DFT results

PET-OMAD-S (machine-learned potential) run on LiYS2 (lithium yttrium sulfide) in #164 finished: volume per atom = 20.0 Å³/atom
DFT-PBEsol run on Ca2SnGeSe4 in P2/m finished: lowest optical phonon frequency at Γ (imaginary shown as negative) = 32.94 cm-1
SevenNet-0 (machine-learned potential) run on Ba-Ir-Cu compound Ba2IrCu in #160 finished: heat of formation = -0.24 eV per atom
DFT (r2SCAN) run on MgZrIrIn in F-43m, +3% biaxial strain in the (001) plane, other dimensions held finished: mean nearest-neighbour distance = 2.914 Å, shortest Ir–neighbor distance in the first coordination shell = 2.914 Å, longest center-to-vertex distance in the Ir coordination polyhedron = 2.914 Å
DFT-PBEsol run on inverse Heusler Mn2RuSn (remark: doubtful) finished: volume per atom = 14.0 Å³/atom
DFT-PBEsol run on Li3SbS4 in #215, +0.5% biaxial strain parallel to (001) (remark: without LO-TO splitting) finished: highest-frequency Γ mode without LO–TO splitting = 398 cm-1
SevenNet-0 (machine-learned potential) run on Ta-Ir-Al compound TaIrAl in #189 (remark: without LO-TO splitting) finished: highest-frequency Γ mode without LO–TO splitting = 292 cm-1
mBEEF run on Ti-Zn compound TiZn3 in #194 finished: calculated band gap = 0.00 eV